Calculated properties

PbSm2ZrO7 [Imma, #74]
functional: DFT (r2SCAN)
remark: 4f moments left out
magnetic moment per atom: 0.00 μ_B/atom

BaCa7Cd2O10 [R-3m]
functional: hybrid DFT (HSE06)
magnetic moment per atom: 0.00 μ_B/atom

SrSc2Hf4S12 [C2/m]
functional: DFT (r2SCAN)
magnetic moment per atom: 0.00 μ_B/atom

Pr2Ni15 [R-3m, #166]
functional: DFT (r2SCAN)
remark: 4f moments left out
magnetic moment per atom: 0.40 μ_B/atom

BeGa2O4 [Pnma, #62]
functional: hybrid DFT (HSE06)
magnetic moment per atom: 0.00 μ_B/atom

In5SbAs4 [I-4, #82]
functional: hybrid DFT (HSE06)
magnetic moment per atom: 0.00 μ_B/atom

NaHf4C18S8 [P3m1]
functional: r²SCAN+rVV10
magnetic moment per atom: 0.00 μ_B/atom

KNaCaO2 [P-3m1, #164]
functional: r²SCAN+rVV10
magnetic moment per atom: 0.00 μ_B/atom

Cu2NiReTe4 [Fmm2]
functional: r²SCAN+rVV10
magnetic moment per atom: 0.12 μ_B/atom

AgCo2O4 [P2/m, #10]
functional: DFT (r2SCAN)
remark: the magnetic order is undecided
magnetic moment per atom: 0.14 μ_B/atom

hafnium silicon selenide [I4/mmm, #139]
functional: r²SCAN+rVV10
magnetic moment per atom: 0.00 μ_B/atom

ScFeGe [Pnma, #62]
functional: DFT (r2SCAN)
magnetic moment per atom: 0.00 μ_B/atom